Computed values

Within DFT (r2SCAN), Ge1 Mn4 (space group C2/m, no. 12) is found to have a highest magnetic moment on any atom of 3.85 Bohr magnetons, a saturation magnetisation μ_0M_s of 0.00 T, an absolute value of the spin polarization at E_F of 0.00 % and an energy by which FM order is favored over the best competing order of -162 meV per magnetic atom.